DFT results

Crystal & Symmetry & System & Theory & Remark & Defect formation energy [eV] \\
\hline
MgCdZn$_{4}$O$_{6}$ & No. 25 & $\mathrm{V_{O}}$[0] (next to 1 Cd and 3 Zn), 24-atom cell, from the pure elements & r²SCAN & doubtful: it includes the strain energy of another functional's geometry & 3.65 \\